Compound  Space group  Functional  Formation energy [eV/atom]
Cu5Si  Cm  r²SCAN  -0.01